Computed values

Calculations on Li2V3F8 [R-3m] with r2SCAN+rVV10 yield a net magnetization of 0.00 μB/atom. Calculations on BeCN2 [I-4m2] with PBEsol, fully quasi-harmonic yield a mean linear thermal expansion coefficient at room temperature (full QHA, PBEsol) of 4.1 ×10⁻⁶ K⁻¹. Calculations on As14Ni3Th7 [Imm2, No. 44] (compare: mixture) with DFT-PBEsol yield a PBEsol equilibrium volume of 21.22 Å^3/atom and an E_f (PBEsol) of -1.001 eV atom⁻¹. Calculations on F6KLiTi [P4/nmm, No. 129] (NSP calculation) with r2SCAN+U yield a theoretical density of 2.77 g/cm³. Calculations on BaAl3Ge3 [Pm-3n] with DFT-r2SCAN yield a ΔH_f of -0.28 eV atom⁻¹. Calculations on Ca2Cl6Cr [C2, No. 5] with r2SCAN+U (remark: the magnetic order is undecided) yield a net magnetization of 0.44 μB/atom. Calculations on BaOS2Si [I-42m, No. 121] with DFT-PBE yield a mean atomic volume of 25.9 Å^3/atom. Calculations on GePtTe [P21/c, No. 14] with r2SCAN+rVV10 yield a mean atomic volume of 21.4 Å^3/atom. With DFT-r2SCAN, we obtain for GeNa2O6W [R-3, No. 148] a net magnetization of 0.00 μB/atom. Calculations on Ta3Fe2Si3 [Cmcm] with DFT-r2SCAN (remark: the magnetic order is undecided) yield a net magnetization of 0.00 μB/atom. With DFT-r2SCAN, we obtain for FO2PbSc [Imma, No. 74] a mean atomic volume of 13.9 Å^3/atom. Calculations on BF5Fe [P4/n, No. 85] with r2SCAN+U yield a mean atomic volume of 11.6 Å^3/atom.